Simulation summary

According to PET-OMat-S (machine-learned potential), LiIrAl2 in Fm-3m (on the lattice of LiIrGa2) has a longitudinal wave velocity of the polycrystalline aggregate of 5.117 km s⁻¹, a polycrystalline shear wave velocity of 2.753 km s⁻¹ and a Debye temperature from elastic constants of 377.9 K.

At the DFT-PBEsol level, VW in Cmmm, #65 shows a lowest zone-centre optic mode frequency (negative when imaginary) of 217.5 cm⁻¹.

According to DFT (LDA), Mo3TiN4 in R-3m, #166 has a density of states within about 0.2 eV of the Fermi energy of 0.537 states/eV per atom.

At the MACE-MPA-0 (machine-learned potential) level, LuYAl2O6 in R32 (remark: without LO-TO splitting) shows a top zone-centre optical mode of 754 cm⁻¹.

At the DFT-PBE level, B2NP in R3m, #160 (+2% equibiaxial strain in (0001), other strain components zero) shows a lowest zone-centre optic mode frequency (negative when imaginary) of 300.3 cm⁻¹.

According to DFT-r2SCAN, W3Mo5N8 in P-6m2, #187 (uniaxially strained by +0.75% along [0001]) has a density of states within about 0.4 eV of the Fermi energy of 0.365 states/eV per atom, a strain energy per atom of 1.151 meV/atom and a σ_uniaxial (tensile > 0) of 4.914 GPa.

At the DFT-PBE level, Pb2ZrTiO6 in Pmm2, #25 shows an average volume per atom of 14.5 Å3/atom.

At the PBE+D3(BJ) level, TiSeS in P-3m1, #164 (uniaxially strained by +0.8% along [11-20]) shows a lattice parameter along the a axis of 3.414 Å, a c of 11.38 Å, a ρ of 4.572 g cm⁻³, a nearest-neighbor distance averaged over all atoms of 2.474 Å, a shortest center-to-vertex distance in the Se coordination polyhedron of 2.527 Å and a distance from Se to its farthest first-shell neighbor of 2.533 Å.

According to DFT-PBEsol, BaPbTi2O6 in Pmm2, #25 (biaxial ε∥ = +3%, (001) plane) has a lattice parameter along the a axis of 4.051 Å, a unit cell dimension b of 8.086 Å, a c of 3.948 Å, a ρ of 6.887 g cm⁻³, a nearest-neighbor distance averaged over all atoms of 2.073 Å and a shortest center-to-vertex distance in the Ba coordination polyhedron of 2.791 Å.

At the WC level, TiC in P-6m2, #187 shows a density of states within about 0.2 eV of the Fermi energy of 0.206 states/eV per atom and a ⟨vF⟩ of 2.583 10⁵ m/s.

At the DFT-PBE level, WRuIr2O8 in Pmmm, #47 (biaxial ε∥ = -3%, (001) plane) shows a density of states within about 0.4 eV of the Fermi energy of 0.461 states/eV per atom, a strain energy per atom of 44.27 meV/atom and a mean in-plane stress (negative in compression) of -22.39 GPa.

At the PET-OMat-S (machine-learned potential) level, PdSi in F-43m (at 12 GPa) (remark: without LO-TO splitting) shows a top zone-centre optical mode of 389 cm⁻¹.